DFT results

the reaction Ir(cod)(Cp)* → Ir(cod)* + (Cp)* on Ir(111) precovered with 7.4 O per nm², 1.61 nm² cell, cod: 1,5-cyclooctadiene by rev-vdW-DF2 (remark: DFT didn't follow the whole path) => r(Ir···C) of the scissile bond in the transition structure 2.97 angstrom, magnitude of the imaginary frequency at the transition state in the rigid-slab approximation 84 1/cm, net charge on the adsorbate at the saddle point (Bader partitioning) 0.85 e, ΔZPE‡ (forward) -0.04 eV